| crystal | symmetry | case | theory | remark | result |
|---|---|---|---|---|---|
| beta-Si3N4 | P63/m | C on Si's site next to Ti on Si's site, charge -3, spin 1/2, about C1 symmetry, nucleus: C with 3 N at 1.43 to 1.51 Å and 1 Si at 1.88 Å, part of the defect, 3.12 Å from the atom with the most spin | PBEsol on HSE06 geometries | - | carbon-13 contact hyperfine coupling 4.38 MHz; b(¹³C) (where A∥ = a + 2b) 0.66 MHz; atomic spin population (Voronoi partitioning) -0.001 electrons |
| amorphous Ga2O3 | - | O atom (bonded to 3 Ga; 3.21 Å from the defect) at an O vacancy (charge +2; the missing O was bonded to 2 Ga; nearest metals Ga at 2.5 Å, Ga at 2.9 Å, Ga at 3.2 Å, Ga at 3.4 Å and Ga at 3.6 Å) | r2SCAN meta-GGA | such values missed their lab check; a learned potential made the glass; includes a lasting rearrangement of the glass | C_Q(¹⁷O) 4.15 MHz; EFG tensor asymmetry 0.83 |
| AlN | - | point defect Al$_{N}$, total magnetic moment 2 μB for q = +2 and 3 μB for q = +1 | DD-r²SCAN | such values missed their lab check | photon energy of vertical emission on electron capture at charge +2, if radiative 2.03 eV; vertical excitation energy from the defect level to the CBM, initial charge state +1 4.55 eV; E$_{em}$ for hole capture at q = +1 (vertical, if radiative) 2.09 eV; E$_{opt}$ (vertical), hole photoionization to the valence band from charge +2 4.62 eV |
| Pt(111) (clean surface) | - | surface Pt atom (bonded to 9 Pt, and to C of the adsorbate; 0.2 Å above the adsorbate-free surface's top heavy atom) beside intact adsorbed pyridine, adsorption density 0.94 nm⁻² | r²SCAN+rVV10 | - | Pt-Pt bond length (min) 2.79 angstrom; maximum Pt–Pt bond length 2.89 angstrom; d(Pt–C_ads) 2.15 angstrom |
| anatase TiO$_{2}$ (101) (bulk I41/amd, free-standing slab, 4 cation layers) | - | p(2×1), 1 × (3 O → 2 N) per face per 39 Å² cell | LDA on r²SCAN+rVV10 geometries | not checked against measurements | surface energy (mean of both faces, relative to the crystal and free NH3 and H2O at 0 K) 2.85 J/m²; reaction energy ΔE of the bare slab with NH$_{3}$, giving off H$_{2}$O, per 3 O removed and 2 N incorporated (ΔE < 0 favourable) 4.992 eV; size of the vacuum-level shift from one face to the other 0.00 eV |
| 2H-WS$_{2}$:Ru (P63/mmc, [Ru] = 7.7×10²⁰ cm⁻³, 4.17% of W sites) | - | 3D bulk layered phase, charge-neutral ordered dopants, undoped r2SCAN+rVV10 cell, mm2 dopant site, no spin-orbit | r²SCAN on r²SCAN+rVV10 geometries | not checked against measurements; another form is close in energy, and other methods may prefer it | conduction valley energy at k = K + 0.25(H − K) relative to the CBM in the undoped host 0.169 eV; shift on doping of the conduction valley located 0.25 of the way from K to H relative to the conduction band minimum -0.048 eV |
| *HfNF$_{3}$ + *H → *HfNF$_{2}$ + *HF on the mixed Hf/N-terminated HfN(100) surface | - | - | r²SCAN+rVV10//rev-vdW-DF2 | the same calculation in rev-vdW-DF2 missed its lab check; a much lower path may exist; the saddle is mainly another motion than the bond's breaking; a reactant or product has no intact minimum | activation barrier from reactants adsorbed at infinite separation 3.78 eV |
| pristine GaN(10$\bar{1}$0) | - | F atom (bonded to W, and to Ga of the surface; F-W 2.17 Å, F-surface Ga 1.92 Å) of intact adsorbed WF6, adsorption density 1.01 nm⁻² | r²SCAN ΔSCF on r²SCAN+rVV10 geometries | not checked against measurements; partly dissociated, with a bond stretched by over 18% | F 1s BE shift (reference: F attached to W in WF$_{6}$ vapor) -3.37 eV; F 1s CLS in the initial-state approximation, relative to F bonded to W in isolated WF$_{6}$ molecules -1.73 eV; final-state contribution to the F 1s core-level shift relative to F bonded to W in gas-phase WF$_{6}$ -1.64 eV |
| aqueous cleavage of the Ge-O bond of Ge(GeH3)3-OGeH3 (a cluster model of germanium's native oxide) by H2O2 (keeping its O-O bond) | - | extra explicit waters: 3, etchant: 1 M, mechanism: associative, path: alternative to the lowest found | ωB97M-V/SMD//B3LYP-D4 | this method missed its lab check; rough, as a constrained structure stands in for a saddle | free energy of activation ΔG$_{act}$ (25 °C, max. rise from reactants or any prior minimum) 109.6 kJ/mol |
| amorphous mixed oxide of indium, gallium and zinc in the atomic proportions 1:4:1 | - | O atom (neighbours Ga at 1.88 Å (which has 4 O), Ga at 1.95 Å (4 O), In at 2.19 Å (6 O), In at 2.58 Å (6 O)), no defects, quench #7, broadening = 1 eV, energy calibrated to expt. ZnO peak | LAK with a full core hole on r²SCAN geometries | not checked against measurements; a learned potential made the glass | O K-edge XANES peak height (absolute cross section, peak 1 of 2) 1.67 Mb; peak absorption cross section at the oxygen K edge (2nd peak out of 2) 0.81 Mb |
| single Ta atom adsorbed on Al(100) | - | - | transition-state theory on RPBE | the same calculation in r2SCAN+rVV10 missed its lab check on barriers; the adatom is metastable, as it's lower once it enters or rearranges the surface; the prefactor is assumed, and may be tenfold off; only a scale, as the barrier is under 3 kT | rate per path of the adatom exchange mechanism with a surface-layer atom at 250 °C 1.3e+12 s⁻¹; rate per path of the adatom exchange mechanism with a surface-layer atom at 400 °C 2.6e+12 s⁻¹ |
| product-side complex on the gas-phase ligand-exchange pathway from SiCl$_{3}$CH$_{2}$CH$_{3}$ + Zn(C$_{2}$H$_{5}$)$_{2}$ to SiCl$_{2}$(CH$_{2}$CH$_{3}$)$_{2}$ + Zn(C$_{2}$H$_{5}$)Cl | - | spin multiplicity 1 | ωB97X-D3(BJ) | - | d(Zn–Cl) for the bond formed by the reaction 2.14 angstrom; Mayer bond order of the Zn–Cl bond formed in the reaction 0.95 |